[r2SCAN with HSE06's shift] melt-quenched amorphous Hf18.5La9.1Ti4.2Si3.1O65.2 (remark: a learned potential made the glass): calculated band gap energy by the Tauc method = 4.66 eV, index of refraction (n) for 633 nm light = 2.051
[r2SCAN+rVV10] melt-quenched amorphous Zr17.5Ti12.3Ba5.3O64.9 (remark: a learned potential made the glass): mass per unit volume = 4.900 g/cc, modulus of elasticity in tension = 99.3 GPa, average cation coordination number = 6.32, average bond length = 2.200 Å, formation energy per atom (E_form) = -3.52 eV/atom
[r2SCAN with HSE06's shift] amorphous Ge35Te40S25 (remark: a learned potential made the glass): index of refraction (n) for 1550 nm light = 3.577
[a learned potential] melt-quenched amorphous Si–Al–O–N (31.5 at.% Si, 6.9 at.% Al, 38.2 at.% O and 23.4 at.% N): density (d) = 2.673 g/cc, number density (ρN) = 80.11 atoms/nm³, average cation coordination number = 4.023
[r²SCAN] melt-quenched amorphous Si–Zr–B–O–N (28.3 at.% Si, 5.6 at.% Zr, 3.4 at.% B, 42.7 at.% O and 20.1 at.% N) (remark: a learned potential made the glass): low-frequency dielectric constant = 7.17
[r2SCAN with HSE06's shift] melt-quenched amorphous GeTeSe (atomic ratio Ge:Te:Se = 22:64:14) (remark: a learned potential made the glass; this method failed a lab check: Tauc gap, between like materials): calculated band gap energy by the Tauc method = 0.684 eV
[r2SCAN+rVV10] melt-quenched amorphous Hf–La–Zr–O–N (22.2 at.% Hf, 7.9 at.% La, 5.7 at.% Zr, 57.1 at.% O and 7.1 at.% N) (remark: a learned potential made the glass): mass per unit volume = 8.204 g/cc, modulus of elasticity in tension = 131 GPa, average cation coordination number = 6.42, average bond length = 2.216 Å, formation energy per atom (E_form) = -3.51 eV/atom
[r2SCAN+rVV10] melt-quenched amorphous Nb23Si4.4Ti2.1O70.5 (remark: a learned potential made the glass): mass per unit volume = 3.721 g/cc, modulus of elasticity in tension = 59.4 GPa, average cation coordination number = 5.18, average bond length = 1.901 Å, formation energy per atom (E_form) = -2.87 eV/atom
[r2SCAN+rVV10] melt-quenched amorphous Sn11.5In11.1Zn9.9Ga7.1O60.3 (remark: a learned potential made the glass): mass per unit volume = 6.286 g/cc, modulus of elasticity in tension = 115 GPa, average cation coordination number = 5.26, average bond length = 2.057 Å, formation energy per atom (E_form) = -1.77 eV/atom
[r2SCAN+rVV10] melt-quenched amorphous Sn15In9.6Si8.9Zn2.1O64.3 (remark: a learned potential made the glass): mass per unit volume = 5.524 g/cc, modulus of elasticity in tension = 102 GPa, average cation coordination number = 5.20, average bond length = 2.001 Å, formation energy per atom (E_form) = -2.04 eV/atom
[r2SCAN with HSE06's shift] amorphous Si50B26Al24 oxide (remark: a learned potential made the glass): calculated band gap energy by the Tauc method = 7.16 eV, index of refraction (n) for 633 nm light = 1.509
[r2SCAN with HSE06's shift] melt-quenched amorphous Sn17.9In11.3Al7.3O63.6 (remark: a learned potential made the glass): index of refraction (n) for 633 nm light = 2.013